| compound | symmetry | case | expt. | functional | remark | result |
|---|---|---|---|---|---|---|
| Nd/Al co-doped SrTiO$_{3}$ perovskite (2 Nd replacing Sr and 2 Al replacing Ti per 8 f.u.) | - | one quasi-random cell, stress-free, space group Amm2, pseudocubic axes a ≤ b ≤ c | - | LDA | not checked against measurements | lattice constant a 3.804 Å; lattice constant b 3.825 Å; lattice constant c 3.825 Å; volume per formula unit 55.66 Å³; mean bond angle at the anions that join octahedra 167.1 degrees; largest deviation of a cell angle from 90° 0.2 degrees |
| polar Pca2₁ Hf$_{0.75}$Zr$_{0.25}$O$_{2}$ containing Gd on 12.5% of cation sites together with compensating O-site vacancies on 3.12% of O sites | - | relaxed lattice parameters and positions (zero stress), one Hf$_{21}$Zr$_{7}$Gd$_{4}$O$_{62}$ SQS, no configurational averaging | - | HSE06 | not checked against measurements | lattice constant a 5.276 Å; lattice constant b 5.087 Å; lattice constant c 5.139 Å |
| perovskite modification of LaLuO$_{3}$ | - | (111)-oriented film under +2% biaxial strain, space group P21/c, pseudocubic setting with a ≤ b ≤ c | - | PBEsol | not checked against measurements | lattice constant a 4.145 Å; lattice constant b 4.145 Å; lattice constant c 4.202 Å; volume per formula unit 72.12 Å³; mean bond angle at the anions that join octahedra 142.2 degrees; largest deviation of a cell angle from 90° 2.1 degrees |
| anatase TiO$_{2}$ co-doped with 1 Nd substituting for Ti and 1 interstitial H per 16 formula units | - | zero-stress geometry in Pm, lowest-energy atomic arrangement found, directions of the perfect anatase cell, taking a ≤ b | - | r2SCAN+rVV10 | not checked against measurements | lattice constant a 3.780 Å; lattice constant b 3.793 Å; lattice constant c 9.933 Å; volume per formula unit 35.60 Å³; largest deviation of a cell angle from 90° 0.5 degrees |
| polar orthorhombic Hf$_{0.5}$Zr$_{0.5}$O$_{2}$ (space group Pca2_1) with 6.25% of the cations replaced by Y and 6.25% by P | - | relaxed lattice parameters and positions (zero stress), one Hf$_{14}$Zr$_{14}$Y$_{2}$P$_{2}$O$_{64}$ SQS, no configurational averaging | - | LDA | not checked against measurements | lattice constant a 5.231 Å; lattice constant b 5.004 Å; lattice constant c 5.040 Å |
| Si/C co-substituted zinc-blende AlN with cation-site Si and anion-site C fractions of 8.33% and 8.33% respectively | - | relaxed lattice parameters and positions (zero stress), one Al$_{44}$Si$_{4}$C$_{4}$N$_{44}$ SQS, no configurational averaging | - | r2SCAN | not checked against measurements | lattice constant a 4.370 Å |
| yttrium sesquioxide | Ia$\bar{3}$ | bixbyite type | a = 10.603 Å (cubic) | PBEsol | - | lattice constant a 10.544 Å |
| (Zn, Zr) co-doped layered hexagonal GaN with 16.7% Zn and 16.7% Zr on the cation sites, layers held flat | - | in-plane cell vectors of the wurtzite phase's (0001) plane scaled by -2% biaxial strain, one special quasi-random Ga$_{32}$Zn$_{8}$Zr$_{8}$N$_{48}$ cell | - | PBEsol | not checked against measurements | lattice constant a 3.202 Å; lattice constant c 5.284 Å |
| polar orthorhombic (Pca21) Hf0.25Zr0.75O2 with Sr on 6.25% of the cation sites and compensating vacancies on 3.12% of the O sites | - | stress-free, one quasi-random Zr23Hf7Sr2O62 cell | - | PBEsol | not checked against measurements | lattice constant a 5.273 Å; lattice constant b 5.048 Å; lattice constant c 5.115 Å |
| (Zn, Sb) co-doped anatase TiO$_{2}$ (1 Zn_Ti + 2 Sb_Ti in 16 f.u.) | - | relaxed to zero stress, lowest-energy configuration sampled, SG C2, axes as in ideal anatase, a ≤ b | - | r2SCAN+rVV10 | not checked against measurements | lattice constant a 3.798 Å; lattice constant b 3.798 Å; lattice constant c 9.643 Å; volume per formula unit 34.78 Å³ |
| perovskite modification of NaTaO$_{3}$ | - | (111) film at 0% biaxial strain, space group Pnma, pseudocubic axes a ≤ b ≤ c | - | PBEsol | not checked against measurements; functionals give different space groups | lattice constant a 3.882 Å; lattice constant b 3.882 Å; lattice constant c 3.899 Å; volume per formula unit 58.76 Å³; mean bond angle at the anions that join octahedra 157.9 degrees; largest deviation of a cell angle from 90° 0.2 degrees |
| perovskite-type BaZrO$_{3}$ co-doped on the Zr sublattice with 1 Mg and 2 Ta per 8 formula units | - | most stable configuration found, fully relaxed, P4/m symmetry, pseudocubic a ≤ b ≤ c | - | PBEsol | not checked against measurements | lattice constant a 4.140 Å; lattice constant b 4.142 Å; lattice constant c 4.142 Å; volume per formula unit 71.03 Å³; mean bond angle at the anions that join octahedra 175.3 degrees |
| rock-salt MgO with 12 Be for Mg in 16 formula units | - | lowest arrangement found, stress-free, space group C2/m, pseudocubic axes a ≤ b ≤ c | - | LDA | not checked against measurements; the rock-salt cell is probably only metastable; the structure is a saddle, not a minimum | lattice constant a 3.697 Å; lattice constant b 3.697 Å; lattice constant c 4.054 Å; volume per formula unit 13.85 Å³; largest deviation of a cell angle from 90° 0.5 degrees |
| Ruddlesden-Popper Sr5Sn4O13 | - | stress-free, space group Cmc21, the ideal Ruddlesden-Popper cell's axes a ≤ b | - | LDA | this method missed its lab check | lattice constant a 4.014 Å; lattice constant b 4.014 Å; lattice constant c 36.420 Å; volume per formula unit 293.36 Å³ |
| zinc blende AlN with Be on 16.7% of the cation sites and Ti on 16.7% of the cation sites | - | stress-free, one quasi-random Al32Be8Ti8N48 cell | - | PBEsol | not checked against measurements | lattice constant a 4.351 Å |
| periodic stack of TiO$_{2}$ and SiO$_{2}$ (101) layers sharing one rutile lattice | - | 3 cation planes alternating with 1, zero external stress, symmetry P21/c, a, b, c directions of undistorted rutile | - | PBEsol | not checked against measurements | lattice constant a 4.480 Å; lattice constant b 4.487 Å; lattice constant c 2.896 Å; volume per formula unit 29.10 Å³; largest deviation of a cell angle from 90° 0.4 degrees |